GFN1-xTB (tight binding) run on zinc-blende SiGe (F-43m), +2.25% uniaxial strain along [110], other dimensions held finished: E(ε) − E(0) = 4.637 meV atom⁻¹, uniaxial stress σ (positive in tension) = 2.791 GPa
OFR2 run on GaAlB2N4 (#38), -1.6% isotropic strain within the (001) plane finished: E(ε) − E(0) = 6.808 meV atom⁻¹, mean in-plane stress σ_∥ (positive = tensile) = -8.005 GPa
DFT (r2SCAN) run on Cs2K2ZnP2 (#166), +1.5% isotropic strain within the (11-20) plane finished: E(ε) − E(0) = 1.653 meV atom⁻¹, mean in-plane stress σ_∥ (positive = tensile) = 0.445 GPa
PET-MAD-S 1.6 (machine-learned potential) run on AlGaNP (#1), +2.25% [100] uniaxial strain, lateral dimensions fixed finished: E(ε) − E(0) = 4.580 meV atom⁻¹, uniaxial stress σ (positive in tension) = 4.182 GPa
SevenNet-l3i5 (machine-learned potential) run on Nb6C2ON3 (Cm), +2.4% biaxial strain in the (001) plane, other dimensions held finished: E(ε) − E(0) = 26.51 meV atom⁻¹, mean in-plane stress σ_∥ (positive = tensile) = 14.11 GPa
PET-MAD-S 1.6 (machine-learned potential) run on CaCdZn2S4 (#38), uniaxially strained by +0.75% along [100] finished: E(ε) − E(0) = 0.244 meV atom⁻¹, uniaxial stress σ (positive in tension) = 0.440 GPa
r²SCAN+rVV10 run on Ta2O5 (Cmmm), +3.6% biaxial strain in the (100) plane, other dimensions held finished: E(ε) − E(0) = 62.30 meV atom⁻¹, mean in-plane stress σ_∥ (positive = tensile) = 18.50 GPa
DFT (r2SCAN) run on GaAlP2 (P-4m2), +0.5% biaxial strain in the (001) plane finished: E(ε) − E(0) = 0.433 meV atom⁻¹, mean in-plane stress σ_∥ (positive = tensile) = 0.733 GPa
MACE-MPA-0+D3(BJ) (machine-learned potential) run on Ba2BiNbO6 (#12), uniaxially strained by +1.6% along [001] finished: E(ε) − E(0) = 1.906 meV atom⁻¹, uniaxial stress σ (positive in tension) = 2.393 GPa
DFT (PBEsol) run on Ga2MoWO8F2 (#115), uniaxially strained by -1.6% along [100] finished: E(ε) − E(0) = 1.907 meV atom⁻¹, uniaxial stress σ (positive in tension) = -2.877 GPa
r²SCAN+D4 run on calcium indium oxide (#63), biaxially strained by +1.5% in the (100) plane, cell otherwise fixed finished: E(ε) − E(0) = 6.534 meV atom⁻¹, mean in-plane stress σ_∥ (positive = tensile) = 5.379 GPa
SevenNet-l3i5 (machine-learned potential) run on Ti2CuAg3 (P-6m2), +0.75% biaxial strain in the (11-20) plane finished: E(ε) − E(0) = 0.812 meV atom⁻¹, mean in-plane stress σ_∥ (positive = tensile) = 1.039 GPa
DFT (r2SCAN) run on Mg3Nb2O8 (#12), uniaxially strained by -4.5% along [001] finished: E(ε) − E(0) = 11.35 meV atom⁻¹, uniaxial stress σ (positive in tension) = -6.692 GPa
hybrid DFT (HSE06) run on NiAs-type scandium monotelluride, uniaxially strained by -2% along [1-100] (remark: doubtful) finished: E(ε) − E(0) = 2.512 meV atom⁻¹
DFT (PBEsol) run on SnSi7 (#146), +3% isotropic strain within the (0001) plane finished: E(ε) − E(0) = 15.39 meV atom⁻¹, mean in-plane stress σ_∥ (positive = tensile) = 4.000 GPa
EAM (force field) run on TiAu4 (#87), uniaxially strained by +1.5% along [100] finished: E(ε) − E(0) = 0.561 meV atom⁻¹, uniaxial stress σ (positive in tension) = 0.674 GPa
PET-OMat-S (machine-learned potential) run on Ni2AuGa (#123), +2.4% isotropic strain within the (001) plane finished: E(ε) − E(0) = 7.694 meV atom⁻¹, mean in-plane stress σ_∥ (positive = tensile) = 3.421 GPa
vdW-DF2 run on MgCd4S5 (#160), -3.6% isotropic strain within the (11-20) plane finished: E(ε) − E(0) = 17.45 meV atom⁻¹, mean in-plane stress σ_∥ (positive = tensile) = -2.729 GPa
DFT (r2SCAN) run on B3As2Sb (#119), -2% isotropic strain within the (001) plane finished: E(ε) − E(0) = 11.19 meV atom⁻¹, mean in-plane stress σ_∥ (positive = tensile) = -6.062 GPa
DFT (PBEsol) run on ZnAlAsS (#160), biaxially strained by -3.6% in the (0001) plane, cell otherwise fixed finished: E(ε) − E(0) = 34.20 meV atom⁻¹, mean in-plane stress σ_∥ (positive = tensile) = -7.457 GPa
rVV10 run on Zr3S3Se2Te (#8), +1.5% isotropic strain within the (001) plane finished: E(ε) − E(0) = 3.839 meV atom⁻¹, mean in-plane stress σ_∥ (positive = tensile) = 1.678 GPa
r²SCAN+D3(BJ) run on antifluorite dilithium telluride (#225), -1% isotropic strain within the (001) plane finished: E(ε) − E(0) = 0.801 meV atom⁻¹, mean in-plane stress σ_∥ (positive = tensile) = -0.583 GPa
DFT (PBEsol) run on Ca3CdO4 (#47), biaxially strained by -1.5% in the (001) plane, cell otherwise fixed finished: E(ε) − E(0) = 5.693 meV atom⁻¹, mean in-plane stress σ_∥ (positive = tensile) = -4.718 GPa
WC run on MgScNO (#123), uniaxially strained by -2.4% along [001] finished: E(ε) − E(0) = 6.176 meV atom⁻¹, uniaxial stress σ (positive in tension) = -8.132 GPa
PET-OMat-S (machine-learned potential) run on ruthenium oxide (#136), -0.75% isotropic strain within the (001) plane finished: E(ε) − E(0) = 1.536 meV atom⁻¹, mean in-plane stress σ_∥ (positive = tensile) = -3.143 GPa
SevenNet-0 (machine-learned potential) run on GaAl5SbAs5 (#156), -3% isotropic strain within the (0001) plane finished: E(ε) − E(0) = 17.55 meV atom⁻¹, mean in-plane stress σ_∥ (positive = tensile) = -3.942 GPa
DFT (r2SCAN) run on Y2ScInN4 (#25), uniaxially strained by -1.2% along [001] finished: E(ε) − E(0) = 1.984 meV atom⁻¹, uniaxial stress σ (positive in tension) = -3.840 GPa
MACE-MPA-0 (machine-learned potential) run on Mg2Sc2Ni (#139), -1% isotropic strain within the (001) plane finished: E(ε) − E(0) = 1.144 meV atom⁻¹, mean in-plane stress σ_∥ (positive = tensile) = -0.898 GPa
DFT (r2SCAN) run on NaCl-type strontium monoxide, +1.6% isotropic strain within the (001) plane finished: E(ε) − E(0) = 5.293 meV atom⁻¹, mean in-plane stress σ_∥ (positive = tensile) = 2.959 GPa
rVV10 run on InGaTe3 (Cmc21), +1.5% uniaxial strain along [100] finished: E(ε) − E(0) = 0.939 meV atom⁻¹, uniaxial stress σ (positive in tension) = 0.601 GPa
SCAN run on ScGaAl2N4 (P3m1), -1% uniaxial strain along [0001] finished: E(ε) − E(0) = 0.952 meV atom⁻¹, uniaxial stress σ (positive in tension) = -2.654 GPa
DFT (PBEsol) run on In2Si2S3O3 (#1), uniaxially strained by -1% along [001] finished: E(ε) − E(0) = 0.457 meV atom⁻¹, uniaxial stress σ (positive in tension) = -0.852 GPa